Computed values

At the DFT (PBEsol) level, rock-salt ZrC in Fm-3m shows an electronic density of states near the Fermi level (within about 0.2 eV) of 0.153 states/eV per atom, a mean carrier speed at the Fermi energy of 5.603 10⁵ m/s, a Drude plasma energy ħω_p averaged over directions of 3.216 eV and a ⟨ρλ⟩ (orientational average) of 30.28 10⁻¹⁶ Ω m².